crystal; space group; case; theory; result
K2GeH6; Fm-3m; -; MACE-MPA-0 (machine-learned potential); "shear modulus (Hill average) 5.69 GPa; Young's modulus (Hill average) 15.08 GPa; elastic constant C11 22.79 GPa; elastic constant C12 10.22 GPa; elastic constant C44 5.32 GPa; Poisson's ratio (Hill average) 0.326"
CdAlInSeTe3; P1; -; GW (G0W0@r2SCAN); calculated band gap 2.32 eV
rhombohedral SnGeSTe; R3m; +1.6% (0001) biaxial strain; r²SCAN; calculated smallest direct gap 0.591 eV
tetragonal Rh2BaAsP; I4mm; -; GGA-PBEsol; volume 19.9 Å³ per atom